DFT results

AgBaF$_{3}$ (space group Pm$\bar{3}$m) / PBEsol / formation energy from the elements -2.34 eV/atom
SrBeAsH (space group P3m1) / PBEsol+D3(BJ) / formation energy from the elements -0.80 eV/atom
Ta2Mo (space group P4/nmm) / PET-OMat-S (machine-learned potential) / formation energy from the elements -0.08 eV/atom
Be$_{4}$Se$_{3}$S (space group I4mm) / rVV10 / formation energy from the elements -0.71 eV/atom
Be$_{3}$ZnS$_{3}$Te (space group R3m) / PBEsol / formation energy from the elements -0.78 eV/atom
Zr$_{3}$Pt$_{4}$As$_{4}$ (space group I$\bar{4}$2m) / LDA (remark: doubtful: it includes the strain energy of another functional's geometry) / formation energy from the elements -0.80 eV/atom
InAl$_{3}$BN$_{5}$ (space group R3m) / PBEsol / formation energy from the elements -0.82 eV/atom
Ga$_{7}$P$_{3}$N$_{2}$Sb$_{2}$ (space group R3m) / PET-OMat-S (machine-learned potential) / formation energy from the elements -0.07 eV/atom